Task: estimate the MS-B86bl result for SrCr2Sb2 (P-3m1).
Answer: volume 28.4 Å³/atom